Computed values

Formula & Method & Antiferromagnetic ordering temperature [K] & Mean-field estimate of the ordering temperature [K] & θ$_{CW}$ [K] & Bandwidth of the spin-wave dispersion [meV] & Largest spin-wave velocity [km/s] & Lowest magnon propagation speed [km/s] \\
\hline
maricite-type sodium nickel orthophosphate & r²SCAN+U & 17 & 21 & -21 & 5.4 & 3.3 & 2.6 \\